Pt2AgIrCu4Al12 [No. 8]
functional: r²SCAN
remark: doubtful: it includes the strain energy of another functional's geometry
enthalpy of mixing ΔH_mix from the P3m1 end members PtAgCu2Al6 and PtIrCu2Al6: -8.609 meV per atom